* BaSrAu4 [P6/mmm], neutral V_Au, 24-atom host supercell: PBEsol density of states within about 0.4 eV of the Fermi energy 0.346 states/eV per atom
* TiVC [I41md], (110) surface, 6.4 Å film: r²SCAN density of states within about 0.2 eV of the Fermi energy 0.818 states/eV per atom
* Sr2AgGe2 [C2/m]: PBEsol a-axis length 11.13 Å, b 4.629 Å, lattice parameter c 11.25 Å
* HfTi2O [Cmmm], (100) facet, film thickness 4.6 Å: PBEsol density of states within about 0.2 eV of the Fermi energy 1.186 states/eV per atom